compound; theory; remark; dissociation enthalpy at 298 K [kJ/mol]
gas-phase reaction [Pb(OtBu)2]2 → 2 Pb(OtBu)2; ωB97M(2)//PBE0-D3(BJ); not checked against measurements; 179.0
gas-phase reaction [BaF2]2 → 2 BaF2; CCSD(T)//PBE0-D3(BJ); not checked against measurements; 242.8
gas-phase reaction [BFCl2]2 → 2 BFCl2; r2SCAN-D4//PBE0-D3(BJ); "not checked against measurements; the dimer is a loose pair"; 6.5
gas-phase reaction [CdEt2]2 → 2 CdEt2; r2SCAN-D4//PBE0-D3(BJ); "not checked against measurements; the dimer is a loose pair"; 34.2